## hexagonal KHF2 (P63/mmc), in the TlHF2 lattice
HSE06 results
calculated smallest direct gap: 8.138 eV
shear modulus (Hill average): 6.17 GPa
Young's modulus (Hill average): 14.95 GPa
elastic constant C11: 15.96 GPa
elastic constant C12: 3.37 GPa
elastic constant C13: 3.01 GPa

## rhombohedral Ni3CoGeSi3 (R3), (0001) in-plane biaxial strain of -1.5%
PBEsol results
density of states within about 0.2 eV of the Fermi level: 0.371 states/eV per atom
energy relative to the unstrained cell: 5.095 meV/atom
mean in-plane stress, positive in tension: -4.883 GPa

## monoclinic Pd4FeMn3 (P2/m), (001) in-plane biaxial strain of +1%
r2SCAN results
density of states within about 0.2 eV of the Fermi level: 0.506 states/eV per atom
spin polarisation near the Fermi level: -54.05 %
largest spin moment on one atom: 4.075 μB

## triclinic C6H6In2F2O4 (P-1)
SevenNet-0+D3(BJ) (machine-learned potential) results
bulk modulus: 23 GPa

## trigonal Sn3S2Te4 (P3m1), under uniaxial strain of +4.5% in the [11-20] direction, other dimensions fixed
rev-vdW-DF2 results
mean distance to the nearest neighbour: 2.822 Å
shortest distance from Te to its first shell of neighbours: 2.917 Å
longest distance from Te to its first shell of neighbours: 2.983 Å

## orthorhombic Al3InAs3P (Amm2), sheared by +3% between the [100] and [001] axes
PBEsol results
median energy of the optical transitions: 4.120 eV
energy relative to the unstrained cell: 3.105 meV/atom
shear stress: 1.413 GPa

## orthorhombic Cu4Ag3Co (Pmm2)
PBEsol results
volume: 13.3 Å³/atom

## orthorhombic CdYCsSe3 (Cmcm)
r2SCAN results
formation energy: -1.62 eV/atom

## LaCu2BiO2Te2 (Cmm2), Cmm2 order
PBEsol results
remark: doubtful: it relaxed to a cell whose proportions differ from the given one's by over 8%
electron effective mass: 0.32 m_e

## BaEuAg2Cu2Ge4 (C222)
r2SCAN results
density of states within about 0.2 eV of the Fermi level: 0.547 states/eV per atom
spin polarisation near the Fermi level: 39.48 %
shear modulus (Hill average): 39.05 GPa
Young's modulus (Hill average): 99.67 GPa
largest spin moment on one atom: 6.830 μB
Poisson's ratio (Hill average): 0.276

## Ru4Ni5 (I4/m)
r2SCAN results
remark: doubtful
formation energy: 0.24 eV/atom

## Cu2HgHfS3Se (Cm)
TPSS results
remark: doubtful: it includes the strain energy of another functional's geometry
formation energy: -0.52 eV/atom